| formula | symmetry | system | method | remark | (0/-) charge transition level above the VBM [eV] | (0/-) charge transition level below the CBM [eV] |
|---|---|---|---|---|---|---|
| orthorhombic Si2CN4 (silicon carbodiimide nitride) | Aea2, #41 | Sb_Si center | r²SCAN with HSE06 band edges + a polaron self-interaction correction | may be too deep; the host's gap may be too narrow; this method missed its lab check | 2.39 | 3.38 |